DFT results

amorphous SiO2 with a surface OH density of 4.1 nm⁻², band of the bend of OH bonded to Si (mixed with the Si-O stretch of OH bonded to Si; the 2nd highest in wavenumber of 3 such; one mode per cell) at the reacting site before the step O-H* + O-Hf(OH)3* → (O)2Hf(OH)2* + H2O (earlier: HfCl4 binds at O-H and loses Cl as HCl, then H2O replaces the grafted group's Cl with OH, releasing HCl (three times)), 1.5 nm² surface cell by rev-vdW-DF2 (remark: such values missed their lab check in r2SCAN+rVV10; one small patch, and a learned potential made the glass) → harmonic frequency 1022 cm⁻¹